Compound & Symmetry & Case & Functional & Remark & Result \\
\hline
BaAu$_2$ & P6/mmm, #191 & - & DFT-r2SCAN & - & density of states within about 0.2 eV of the Fermi energy 0.287 states/eV per atom; average Fermi velocity 7.233 10⁵ m/s \\
ZrSnSe$_4$ & Cmmm, #65 & - & WC & - & density of states within about 0.2 eV of the Fermi energy 0.202 states/eV per atom \\
B2 YAu & - & - & DFT-PBE & - & density of states within about 0.2 eV of the Fermi energy 0.605 states/eV per atom; average Fermi velocity 6.051 10⁵ m/s \\
MnSnBi & Fmmm, #69 & -0.75% (010) biaxial strain & DFT-PBE & - & density of states within about 0.2 eV of the Fermi energy 0.612 states/eV per atom; spin polarization around the Fermi energy -18.06 %; highest spin moment of any atom 3.180 μ_B; E$_{strained}$ − E$_{unstrained}$ 1.039 meV/atom; half-trace of the in-plane stress tensor (compression negative) -0.812 GPa \\
AlCu & R$\bar{3}$m, #166 & +2.4% [0001] uniaxial strain & rVV10 & - & density of states within about 0.2 eV of the Fermi energy 0.310 states/eV per atom; average Fermi velocity 9.521 10⁵ m/s; E$_{strained}$ − E$_{unstrained}$ 5.090 meV/atom \\
TiMoN & I4$_1$md, #109 & +1.2% [100] uniaxial strain & DFT-PBE & - & density of states within about 0.2 eV of the Fermi energy 0.807 states/eV per atom; E$_{strained}$ − E$_{unstrained}$ 1.636 meV/atom; uniaxial tensile stress (negative in compression) 3.648 GPa \\
PbLaTi$_2$O$_6$ & R32, #155 & at the lattice parameters of PbLaFe$_2$O$_6$ & DFT-PBE & - & density of states within about 0.2 eV of the Fermi energy 0.249 states/eV per atom \\
CoSbO$_4$ & I$\bar{4}$m2, #119 & +1.6% (100) biaxial strain & DFT-PBEsol & - & density of states within about 0.2 eV of the Fermi energy 0.392 states/eV per atom; spin polarization around the Fermi energy -54.24 %; E$_{strained}$ − E$_{unstrained}$ 5.973 meV/atom; half-trace of the in-plane stress tensor (compression negative) 4.731 GPa \\
tetragonal NbRu & - & - & DFT (LDA) & - & density of states within about 0.2 eV of the Fermi energy 1.166 states/eV per atom; average Fermi velocity 4.563 10⁵ m/s \\
Ta$_2$Si & I4/mcm, #140 & - & WC & - & density of states within about 0.2 eV of the Fermi energy 0.572 states/eV per atom \\
MoRe$_3$ & Pmm2, #25 & - & revPBE & - & density of states within about 0.2 eV of the Fermi energy 1.042 states/eV per atom; average Fermi velocity 4.077 10⁵ m/s \\
gamma′-NbCo$_3$ & - & - & DFT-PBE & - & density of states within about 0.2 eV of the Fermi energy 1.031 states/eV per atom; average Fermi velocity 2.513 10⁵ m/s \\
SrNbSbS$_6$ & P312, #149 & -3% [0001] uniaxial strain & DFT (LDA) & doubtful & density of states within about 0.2 eV of the Fermi energy 0.137 states/eV per atom \\
TiHfS$_3$Se & P3m1, #156 & - & DFT (LDA) & doubtful & density of states within about 0.2 eV of the Fermi energy 0.101 states/eV per atom \\
LiCuSi$_2$ & Cmcm, #63 & - & DFT-PBEsol & - & density of states within about 0.2 eV of the Fermi energy 0.207 states/eV per atom \\
Pd$_3$NiGe$_2$Si$_2$ & Pm, #6 & -1% (001) biaxial strain & DFT-PBE & - & density of states within about 0.2 eV of the Fermi energy 0.278 states/eV per atom; E$_{strained}$ − E$_{unstrained}$ 1.914 meV/atom; half-trace of the in-plane stress tensor (compression negative) -1.953 GPa \\